First-principles data

Formula  Case  Functional  Remark  Result
tetragonal P42/nmc ZrO2 with Sc substituting 6.25% of the cation sites and charge-compensating vacancies on 1.56% of the O sites  lattice-matched to the polar phase's (111) plane under 0% biaxial strain, own minimum-energy orientation, cation disorder from a single Zr30Sc2O63 SQS  LDA  the same calculation in r2SCAN+rVV10 missed its lab check  energy above the polar Pca2_1 film -5.6 meV per formula unit
pristine RuAl (110) facet  Ru atom (bonded to 10 C) of intact adsorbed RuCp2, adsorption density 1.00 nm⁻²  r2SCAN ΔSCF on r2SCAN+rVV10 geometries  not checked against measurements; at best metastable, as a reacted form is lower; less sure for a transition metal in a compound  initial-state part of the Ru 3d5/2 shift (relative to Ru bonded to 10 C in gaseous RuCp2, after adding the adsorbate-free surface's work function) 1.44 eV
hydroxylated β-Ga2O3(010) surface with 5.8 terminal and 5.8 bridging OH groups per nm²  surface O atom (bonded to 2 Ga, and to Ga of the adsorbate; 1.7 Å below the adsorbate-free surface's top heavy atom) beside the adsorbed product of the step O-H* + GaMe3 → O-GaMe2* + CH4, adsorption density 0.73 nm⁻²  r2SCAN+rVV10  the product may have lower forms  shortest O–Ga bond length 1.87 angstrom; maximum O–Ga bond length 1.91 angstrom; length of the O-Ga bond to the adsorbed species 1.93 angstrom
intermediate of the gas-phase ligand exchange Ir(acac)(CO)2 + SiH2Cl2 → IrH(CO)2 + SiHCl2OC(CH3)(CHC(CH3)(O))  singlet, whose only reacting bonds are the old Ir-O and the new Ir-H, off the path; acac: acetylacetonate  ωB97X-D3(BJ)  -  Si–O distance (bond formed in the reaction) 3.04 angstrom; Si–O Mayer BO (bond made in the reaction) 0.05
an isolated pair of neutral Mg and Sc atoms  lowest electronic state found  scalar-relativistic r2SCAN  -  energy difference ΔE between the second-lowest and lowest electronic configurations found at a separation of 0.15 Å 0.69 eV; energy difference ΔE between the second-lowest and lowest electronic configurations found at a separation of 0.2 Å 0.51 eV; energy difference ΔE between the second-lowest and lowest electronic configurations found at a separation of 0.25 Å 0.26 eV; energy difference ΔE between the second-lowest and lowest electronic configurations found at a separation of 0.3 Å 0.06 eV; energy difference ΔE between the second-lowest and lowest electronic configurations found at a separation of 0.35 Å 0.36 eV; energy difference ΔE between the second-lowest and lowest electronic configurations found at a separation of 0.45 Å 0.64 eV
the aqueous cleavage of the Si-O bond of Si(OH)2-O in the ring Si(OH)2O(Si(OH)2O)2 (a cluster model of strained SiO2) by HF  3 further explicit waters, etchant at 1 mol/L, associative path  ωB97M-V/SMD//B3LYP-D4  this method missed its lab check  gas-phase electronic energy component of the Gibbs free energy of activation at 25 °C -0.7 kJ/mol; continuum solvation correction ΔΔG_solv to the free-energy barrier at 25 °C -32.3 kJ/mol; ΔZPE term of the free-energy barrier ΔG‡ at 25 °C 17.0 kJ/mol; thermal enthalpy contribution to the Gibbs free energy of activation at 25 °C -7.0 kJ/mol; entropic barrier −TΔS‡ at 25 °C 68.7 kJ/mol
the gas-phase dissociation Si(OH)(OEt)2 → Si(OEt)2 + OH  -  PBE0-D3(BJ)//ωB97X-D3(BJ)  not checked against measurements  D_0 3.39 eV
asymmetric 48.9° grain boundary (1 -4 0)/(-10 -2 7) (Σ51) in CsCl-type NiAl  -  PBEsol  not checked against measurements  GB energy 1.18 J/m²